Calculated properties

HfGa2F8 (space group C2/m, #12) was studied in HSE, where its calculated Eg (direct) equals 5.412 eV and its orientationally averaged effective hole mass (harmonic average) equals 1.669 mₑ.
W4Mo3 (space group I4/mmm) was studied in EAM (force field), where its V/N equals 15.9 Å³/atom.
Within r²SCAN, RbScTe2 (space group R-3m, #166) is found to have a Debye temperature derived from elastic moduli of 209.9 K.
Within mTASK, WCl6 (space group R-3) (+6.75% shear strain between [1-100] and [11-20]) is found to have a calculated Eg (direct) of 2.579 eV.